DFT results

AuIn<sub>2</sub>La<sub>3</sub>Mg<sub>3</sub> (P31m, No. 157), neutral antisite magnesium on the indium sublattice (Mg<sub>In</sub>), 27-atom supercell
functional: optB86b-vdW
average DOS within approximately ±0.4 eV of the Fermi level: 0.891 states/eV per atom